Formula, Space group, Theory, Real permittivity ε′ at 633 nm, Absorptive part ε2 of the complex permittivity for 633 nm light
Pt5Pd2Ta, #139, DFT-r2SCAN, -9.1, 27
GaPt2Si, #59, DFT-r2SCAN, -9.7, 17
ScTe5, #8, r²SCAN+rVV10, 9.3, 20
In2Zn4Sr3, #12, DFT-r2SCAN, -9.5, 13
Ga2ZnNi, #63, DFT-r2SCAN, 7.2, 28
Au6Zn5Al, C2/m, DFT-r2SCAN, -14, 20
Rh3Cu3S8, #166, DFT-r2SCAN, 7.9, 11
AuAg2Mg4Ba, #166, DFT-r2SCAN, -15, 18
Pd3Au2In4, C2/m, DFT-r2SCAN, -13, 16
Au12Ag3Sb, #123, DFT-r2SCAN, -14, 7.4
Ti4Mo3Zn, Pmmm, DFT-r2SCAN, -0.79, 27
PdCoMn2, #123, DFT-r2SCAN, -0.18, 14
type-I clathrate Ba4Si23, -, DFT-r2SCAN, 6.4, 5.7
La2ScIr4Ga3, P-4m2, DFT-r2SCAN, 4.7, 19
AuCu3-type Ga3Ho, -, DFT-r2SCAN, -13, 35
IrYSbO, #129, DFT-r2SCAN, 12, 11